First-principles data

When Ge2SnSe2Te2 in C2/m is calculated with rev-vdW-DF2, the lattice constant a is 12.24 Å, the lattice constant b is 3.917 Å, the lattice constant c is 8.821 Å, the density is 5.885 g/cm³, the mean distance to the nearest neighbour is 2.666 Å and the β of the conventional cell is 115.4 °.
We ran SCAN on HfAuAg4 in F-43m (remark: doubtful: it includes the strain energy of another functional's geometry) and found that its formation energy is 0.07 eV/atom.